crystal  space group  system  expt.  functional  remark  result
Sc2YBN4  P3m1  at 8 GPa  -  SevenNet-l3i5 (machine-learned potential)  -  volume 13 Å³/atom
cadmium mercury selenide Cd5HgSe6  P-3m1  -  -  GGA-PBEsol  -  lattice constant a 3.980 Å; lattice constant c 19.56 Å; density 7.655 g/cm³; mean distance to the nearest neighbour 2.812 Å
Al3PAsSb  Cm  -  -  MS2  doubtful  hole mass (harmonic mean over directions) 0.427 m_e
bismuth scandium telluride BiScTe3  -  two-dimensional structure  -  GGA-PBEsol  doubtful  electron affinity 3.9 eV
Y2GeSiO7  Pm  -2% equibiaxial strain in (001)  -  GGA-PBEsol  -  theoretical smallest direct gap 4.160 eV
ordered In0.5Al0.5N  P3m1  -  In0.5Al0.5N (alloy, wurtzite, P63mc): optical gap = 2.56 eV (film, sputtered on sapphire, degenerate n-type 10^20-10^21 cm-3, Burstein-Moss shifted)  GW (G0W0 from PBE)  -  theoretical band gap 1.8 eV
L12 Ni3Ge  Pm-3m  on the lattice of Ni3Si  -  GGA-PBE  doubtful  density of states within about 0.2 eV of the Fermi level 0.453 states/eV per atom
PbAs2O6  P-31m  -  -  RPBE  -  volume 14 Å³/atom
B3V3N8  P-6  -4.5% uniaxial deformation along [1-100], cell otherwise fixed  -  r²SCAN  -  energy relative to the unstrained cell 23.31 meV/atom; uniaxial stress, positive in tension -16.52 GPa
TiSiO4  Cmmm  -  -  PET-OMat-S (machine-learned potential)  -  volume 9 Å³/atom
rubidium gallium copper arsenide RbGaCuAs2  P-4m2  at 6 GPa  -  LDA  -  lattice constant a 3.717 Å; lattice constant c 8.114 Å; density 5.460 g/cm³; mean distance to the nearest neighbour 2.567 Å; shortest distance from Rb to its first shell of neighbours 3.106 Å; longest distance from Rb to its first shell of neighbours 3.106 Å
sphalerite (ZnS)  -  -0.75% axial strain in the [111] direction  -  PBE+D3(BJ)  -  energy relative to the unstrained cell 0.400 meV/atom; uniaxial stress, positive in tension -0.882 GPa
tantalum germanide Ta3Ge  Pm-3n  in the V3Ge lattice  unstrained Ta3Ge (phase not stated): band gap = 0 eV (a metal, no gap)  optB88-vdW  -  theoretical band gap 0.0 eV
intermetallic PtCu5  P-3m1  -  -  revPBE  -  theoretical band gap 0.0 eV
B2NAs  P3m1  -  -  rev-vdW-DF2  -  volume 12 Å³/atom
In6ClBr5  C2/m  -  -  r²SCAN  -  energy of formation -0.8 eV/atom